DFT results

Compound  Symmetry  Theory  Lowest ω_opt(Γ) (< 0 if imaginary) [cm⁻¹]
CaAl2O4 (monocalcium aluminate)  Cmcm, no. 63  MACE-MPA-0 (machine-learned potential)  -56.91
As4Se5  P2_1/m, no. 11  HSE06+D3(BJ)  26.58